DFT results

crystal & symmetry & method & bulk modulus [GPa] \\
\hline
scandium germanide (Sc$_3$Ge) & I-4, tetragonal & r2SCAN & 75 \\
potassium aluminum tantalum oxide (KAl$_2$TaO$_6$) & C2/m, monoclinic & r2SCAN & 191 \\
copper mercury sulfide (Cu$_3$HgS$_8$) & C2/m, monoclinic & r2SCAN+rVV10 & 82 \\
Be$_4$BP & I4$_1$/amd, tetragonal & r2SCAN & 130 \\
Ni-Pd-Zn compound NiPd$_2$Zn & P4/mmm, tetragonal & r2SCAN & 173 \\
tungsten manganese boride (W$_5$Mn$_2$B$_6$) & Amm2, orthorhombic & r2SCAN & 282 \\
Ni$_{10}$O$_9$(OH)$_2$ & P-3m1, trigonal & r2SCAN+U+rVV10 & 160 \\
magnesium manganese vanadium oxide (Mg$_{11}$Mn$_7$V$_6$O$_{24}$) & P-4m2, tetragonal & r2SCAN+U & 170 \\